- monoclinic ZrO2, substitutional Ga impurity at the Zr site, charge 0, spin 1/2, about C1 symmetry, nucleus: O with 1 Ga at 2.16 Å and 2 Zr at 2.28 to 2.29 Å, with the most spin: r²SCAN on HSE06 geometries (remark: a lower, rearranged state exists) nuclear quadrupole coupling constant of ¹⁷O -13.0 MHz, net spin within the atom's Voronoi cell 0.808 electrons
- bare tetragonal SrTiO3(001), TiO2-ended, ordered monolayer of the carboxylic acid C11H5F17O2 (R-COOH → RCOO* + H*, R = 1H,1H,2H,2H-perfluorodecyl, H* on a surface anion), Γ = 1.65 molecules nm⁻², 1/cell: BEEF-vdW on rev-vdW-DF2 geometries (remark: this kind of calculation missed its lab check; such changes were mostly too negative) work function shift ΔΦ on coating (vacuum-level step, excluding band bending) -0.64 eV
- single Fe atom on unsupported 1H-phase MoSe2 monolayer with a Mo vacancy and three of the Se atoms bonded to it also missing, cut from the upper face, adsorption from the upper side, relaxed: r²SCAN+rVV10 Bader effective charge of Fe, positive for electron loss 0.59 e, Fe magnetic moment (Hirshfeld) 2.71 μ_B, total spin magnetic moment 2 μ_B, shortest Fe-Se distance 2.39 angstrom, shortest Fe-Mo distance 2.59 angstrom
- a-Al2O3 (7.2 F/nm²), O atom (bonded to Ru, and to Al of the surface) of intact adsorbed RuO4, surface concentration Γ = 0.90 nm⁻²: r²SCAN on r²SCAN+rVV10 geometries (remark: one small patch, and a learned potential made the glass; the surface is metastable, as it has a lower form) ground-state Bader charge of O -0.81 e
- GaAlSb2 in No. 115, substitutional Mo impurity at the Al site, ordered alloy: HSE06 ZPL of the conduction-band-to-defect transition (initial charge state +1) 0.60 eV, Franck–Condon shift for electron capture at charge +1 0.17 eV, avg. phonon energy (e⁻ capture at q = +1) 17 meV, lower bound to the Huang-Rhys S factor for electron capture at a centre in charge state +1 10.0, classical nonradiative multiphonon (NMP) barrier for electron capture in charge state +1 0.27 eV, emission peak energy for radiative electron capture in charge state +1 0.43 eV
- MoC in No. 187, substitutional Ge impurity at the C site, Δμi ≤ 0 and vacancy E_f ≥ 0 as the only bounds on the rich limits, no limits from other compounds: optB86b-vdW on r²SCAN geometries (remark: not checked against measurements) solution energy of Ge under Mo-rich conditions, relative to bulk Ge 3.36 eV, solution energy of Ge under C-rich conditions, relative to bulk Ge 3.81 eV
- OCH3-functionalized α-cristobalite SiO2(101) (4.9 groups/nm²), C atom (in C2H6Al; bonded to 3 H and Al; one of 2 alike) of reacted AlMe3 (split into C2H6Al (on O) and C2H6 (with CH3 from the slab, with no bond to the surface)), surface concentration Γ = 0.61 nm⁻²: HSE06 ΔSCF on r²SCAN+rVV10 geometries (remark: its lab check passed, but had no case like this; other products may be lower) C 1s binding energy (referenced to the vacuum level of the adsorbate-free surface, calibrated to one measured line) 287.64 eV
- amorphous Si3N4 surface terminated with 4.3 NH2 and 4.3 NH groups per nm², band of the antisymmetric N-C stretch of CH3 bonded to N (mixed with the rock of CH3 bonded to N; the higher in wavenumber of 2 such; 3 modes per cell) at the reacting site after the step N-H* + Hf(NMe2)4 → N-Hf(NMe2)3* + HNMe2, 1.2 nm² surface cell: r²SCAN+rVV10 (remark: one small patch, and a learned potential made the glass; the product may have lower forms) average length of the stretching bonds 1.456 angstrom, k∥ (Cartesian, interatomic, along the bond) 19.5 eV/Å², band composition (share of the assigned motion) 68 %
- cubic Sc2O3, Al–Zr defect pair (Al_Sc–Zr_Sc), charge-state-specific ground-state geometry: HSE06 (remark: not checked against measurements) change in charged-state formation energy at EF = VBM, q = -1, hydrostatic ΔV/V = -1.5% -44 meV, change in charged-state formation energy at EF = VBM, q = -1, hydrostatic ΔV/V = +1.5% 38 meV, change in defect formation energy at -2% biaxial strain in the (001) plane, most favorable orientation, charge state -1, Fermi level at the VBM -142 meV, change in defect formation energy at +2% biaxial strain in the (001) plane, most favorable orientation, charge state -1, Fermi level at the VBM -41 meV, E_form(ε = -1%) − E_form(ε = 0), uniaxial σ ∥ [110], q = -1, EF = EV, lowest-energy orientation -50 meV, E_form(ε = +1%) − E_form(ε = 0), uniaxial σ ∥ [110], q = -1, EF = EV, lowest-energy orientation -34 meV
- cubic TaC, Au–vacancy pair moving on the Ta sublattice, path: the lowest for long-range travel: r²SCAN (remark: a rival form or path lies close; not checked against measurements) migration volume (positive if pressure raises the barrier) 3.2 Å³, strain derivative of the migration barrier for biaxial strain in the (001) plane (tensile positive), minimum over orientations -167 meV/%, biaxial strain sensitivity of the activation energy for migration, (001) plane, tension positive, signed maximum over orientations -48 meV/%, minimum strain derivative of the migration barrier over orientations, uniaxial stress along [100] (tensile strain positive) -98 meV/%, highest change in migration barrier per unit tensile strain over all orientations, uniaxial stress along [100] 4 meV/%
- bare wurtzite ZnO(10-10) surface, F atom (bonded to Mo; F-Mo 1.85 Å) of intact adsorbed MoF6, surface concentration Γ = 0.75 nm⁻²: r²SCAN ΔSCF on r²SCAN+rVV10 geometries (remark: not checked against measurements; at best metastable, as a reacted form is lower; a bond of the surface opens) F 1s BE shift, initial-state part (reference: F bonded to Mo in gas-phase MoF6) -1.86 eV
- fully OH-capped 4H-SiC(0001) surface, one OH per topmost Si, ordered monolayer of the aminosilane C11H19NSi (O-H* + R-SiMe2(NMe2) → O-SiMe2R* + HNMe2, R = benzyl), Γ = 2.44 molecules nm⁻², 1/cell: r²SCAN+rVV10 on rev-vdW-DF2 geometries (remark: this kind of calculation missed its lab check; on the hexagonally stacked one of this polytype's two terraces; such changes were mostly too negative; the uncoated slab has two close forms, which differ in work function) work function shift ΔΦ on coating (vacuum-level step, excluding band bending) 0.22 eV
- a-InGaZnO (In:Ga:Zn = 1:3:2), O atom (of a hydroxyl; neighbours Zn at 2.05 Å (which has 4 O), Zn at 2.15 Å (4 O), In at 2.30 Å (5 O); H at 0.970 Å; 0.97 Å from the defect) at interstitial H (charge -1; as a hydroxyl; nearest metals Zn at 2.6 Å, Zn at 2.7 Å, Ga at 2.7 Å, In at 2.8 Å and Ga at 2.9 Å): r²SCAN ΔSCF (remark: a learned potential made the glass; metals trap two of the electrons, and in HSE06 such forms are almost never as stable as charge +1; without the cell's charged background, about 0.2 eV higher per unit of positive charge) O 1s XPS binding energy shift vs. the mean over O atoms in the defect-free film 0.45 eV
- 4H-SiC substrate with its polar faces covered by nitrided SiO2, C dangling bond (backed by three Si) (charge 0; spin moment 1 μB; 1.0 Å into the 4H-SiC from the interface at the C face (000-1) of 4H-SiC; nearest its centre are C at 0.0 Å, Si at 1.8 Å and Si at 1.9 Å) in a stack: PBEsol on HSE06 geometries (remark: atoms' shifts narrowly missed their lab check; one small model of the interface) defect-induced initial-state C 1s CLS of a single atom at 0.0 Å from the centre of the defect 0.47 eV, defect-induced initial-state Si 2p CLS of a single atom at 1.8 Å from the centre of the defect -0.06 eV, initial-state ΔBE(Si 2p) due to the defect (single atom, lower ΔBE of 2 site types 1.9 Å from defect center) -0.07 eV, defect-induced initial-state Si 2p binding-energy shift for one atom 1.9 Å from the defect center (higher-valued of 2 site types at that distance) 0.03 eV, mean defect-induced chemical shift of the carbon 1s binding energy (initial state, 2 atoms, lower-valued of 2 environments at 2.9 Å from the defect centre) 0.04 eV, defect-induced initial-state C 1s binding-energy shift for one atom 2.9 Å from the defect center (higher-valued of 2 site types at that distance) 0.11 eV
- a-InGaZnO (In:Ga:Zn = 3:1:2), O atom (bonded to 3 In; 2.83 Å from the defect) at interstitial H (charge -1; as a hydroxyl; nearest metals Ga at 2.6 Å, In at 2.7 Å, In at 2.7 Å, Zn at 2.8 Å and Zn at 2.8 Å): HSE06 on r²SCAN geometries (remark: such values missed their lab check; a learned potential made the glass; metals trap two of the electrons, and in HSE06 such forms are almost never as stable as charge +1; includes a lasting rearrangement of the glass) ¹⁷O quadrupole coupling constant (C_Q) 5.09 MHz
- gaseous MoO2(OMe), name: methoxodioxomolybdenum: binary-encounter-Bethe (BEB) theory on G0W0 levels//ωB97X-D3(BJ) (remark: not checked against measurements) total electron-impact ionization cross section Q_ion(70 eV) 12.2 Å², total electron-impact ionization cross section Q_ion(100 eV) 12.4 Å², total electron-impact ionization cross section Q_ion(200 eV) 10.4 Å², total electron-impact ionization cross section Q_ion(500 eV) 6.42 Å², total electron-impact ionization cross section Q_ion(1000 eV) 3.97 Å²
- SnCl4 + HN(CH3)2 → Sn(N(CH3)2)Cl3 + HCl (protonolysis, gas phase): ωB97X-D3(BJ) internuclear separation of the reacting Sn–Cl bond in the first reactant 2.28 angstrom, MBO of the reacting Sn–Cl bond in reactant 1 1.04, atomic charge of Sn in the first reactant from Hirshfeld population analysis 0.56 e, separation between the H and N atoms of the second reactant's reacting bond 1.01 angstrom, H-N Mayer BO (reacting bond, reactant 2) 0.98
- solid Gd(hmds)(C5Me5)2, molecular crystal, space group P-3, Z = 6 in the primitive cell, hypothetical structure based on the La analogue: PBE0-D4//rev-vdW-DF2 (remark: the same calculation in rev-vdW-DF2 missed its lab check on differences between like compounds) static sublimation energy without vibrational contributions 121.5 kJ/mol, estimated sublimation enthalpy ΔH_sub at 298 K (static ΔE_sub − 2RT) 116.5 kJ/mol, D4 vdW part of the vibrationless sublimation energy 148.8 kJ/mol
- zinc in place of an tantalum atom in amorphous Cu50Ta50, mean across local environments, one per site: PBEsol on r²SCAN geometries (remark: not checked against measurements; a learned potential made the glass; only 2 sites gave a value) substitution energy relative to bulk Zn and bulk Ta 0.26 eV
- gas-phase ligand exchange Ni(EtCp)2 + Al(CH3)3 → Ni(EtCp)(CH3) + Al(EtCp)(CH3)2: ωB97X-D3(BJ) entropy of reaction at 298 K and 1 bar 18.4 J/(mol K), ΣZPE(products) − ΣZPE(reactants) 2.4 kJ/mol
- substitutional H on an O site in amorphous gallium tin oxide (Ga/Sn = 1/1), per-site values, averaged: DD-PBE0 + transition-state theory with r²SCAN prefactors (remark: a learned potential made the glass; not checked against measurements) log₁₀ Γ (Γ in s⁻¹), minimum-barrier hop from metal-bonded H to hydroxyl, charge +1, T = 100 °C -1.6, log₁₀ Γ (Γ in s⁻¹), minimum-barrier hop from metal-bonded H to hydroxyl, charge +1, T = 250 °C 2.5, log₁₀ Γ (Γ in s⁻¹), minimum-barrier hop from metal-bonded H to hydroxyl, charge +1, T = 400 °C 4.8
- bare Al(111) slab, F atom (bonded to Mo; F-Mo 1.85 Å) of intact adsorbed MoF6, surface concentration Γ = 0.91 nm⁻²: PBEsol ΔSCF on r²SCAN+rVV10 geometries (remark: not checked against measurements; at best metastable, as a reacted form is lower) F 1s binding energy shift relative to F bonded to Mo in gas-phase MoF6 (work function of the adsorbate-free surface added) -4.89 eV
- amorphous As2Se3 network, one CH4 molecule: transition-state theory on PBE0-D3(BJ) on r²SCAN+rVV10 geometries (remark: not checked against measurements; a learned potential made the glass; uncertain by an order of magnitude or more; a real film may be far more permeable; in some cells one of the path's saddles is unconfirmed, so the barrier may be too low, or a lower path may be missing) median log10 gas permeability over 5 cells (mol·m⁻¹·s⁻¹·Pa⁻¹, dilute limit, 25 °C) -30.5, median log10 gas permeability over 5 cells (mol·m⁻¹·s⁻¹·Pa⁻¹, dilute limit, 200 °C) -24.7, median log10 gas permeability over 5 cells (mol·m⁻¹·s⁻¹·Pa⁻¹, dilute limit, 400 °C) -21.6
- amorphous hydrogenated silicon carbonitride (a-SiCN:H) containing 21 at.% hydrogen (Si46N32C26H28 model), reaction Si-H + H2 → Si-H + H2 of one molecule with one Si-H bond, single typical site, bond length 1.49 Å, target Si coordination: 1 H, 2 N, 1 C, leaving H coordination: 1 Si: rev-vdW-DF2 on r²SCAN+rVV10 geometries (remark: barely checked against measurements; the glass is a bond-switching model; other bonds change too; this glass's gap and easiest reactions may be those of defects; probably about 0.2 eV too low, to judge by coupled cluster on molecules) ΔE‡ (relative to the separated gas molecule and glass) 2.50 eV, activation energy relative to the molecule's lowest-energy state next to the bond 2.67 eV